PET-MAD-S 1.6+D3(BJ) (machine-learned potential) predicts that a sheet of In2TeSe (Cm) (layer count 1) has an energy of formation of -0.5 eV per atom. MACE-MPA-0 (machine-learned potential) gives a neutral lithium interstitial defect in BaTiO3 (barium titanium oxide) (Pm) (supercell size: 30 atoms, reference: pure elements) a defect formation energy of 0.2 eV. r²SCAN gives a zinc-on-platinum substitution (site 1 of 3) in tetragonal Pt3Al (P4/mbm) (x_Zn = 8.33%) a density of states within about 0.4 eV of the Fermi level of 0.353 states/eV per atom. optB88-vdW predicts that a sheet of VBr3 (R-3) (2 layers) has a net moment of 0.5 μB per atom. GGA-PBE gives the (001) surface of B27 titanium monosilicide (7.5 Å thick) a work function of 4.1 eV. GGA-PBEsol predicts that the (010) surface of PdNiSi2 (Pmc21) (5.8 Å film) has a mean distance to the nearest neighbour of 2.326 Å, a distance between the film's outermost nuclei of 4.710 Å and a shortest distance between two atoms of 2.294 Å. GGA-PBEsol predicts that a nitrogen-on-oxygen substitution (site 3 of 6) in Hf3ZrO8 (hafnium zirconium oxide) (Pmm2) (x_N = 6.25%) has a net spin moment of the cell of 1 μB and a largest spin moment on one atom of 0.495 μB. GGA-PBEsol gives a neutral vacant chlorine site in α-caesium chloride (Pm-3m) (32-atom simulation cell, Cl-rich chemical potentials) a defect formation energy of 4.4 eV. r²SCAN gives the (101) surface of Cd (cadmium metal) (I4/mmm) (13.9 Å thick) a work function of 4.3 eV. Experiment gives Cd (P63/mmc) a work function of 4 eV (photoelectric). BLYP gives the (001) surface of Li2Pt3B (lithium platinum boride) (P4_332) (8.4 Å thick) (remark: doubtful: it includes the strain energy of another functional's geometry) a surface energy of 1.1 J/m². PET-OMAD-S (machine-learned potential) predicts that a molybdenum-on-tantalum substitution in TiTaSi2 (titanium tantalum silicide) (P-6m2) (substitution level 1/9) (remark: doubtful) has a substitution energy of 0.2 eV. GGA-PBEsol gives a (010) film of FeSb2 (iron diantimonide) (roughly 13 Å in thickness, outermost Sb sites occupied by Sn) (remark: doubtful) a density of states within about 0.2 eV of the Fermi level of 0.622 states/eV per atom, a spin polarisation near the Fermi level of -25.20 % and a largest spin moment on one atom of 1.474 μB.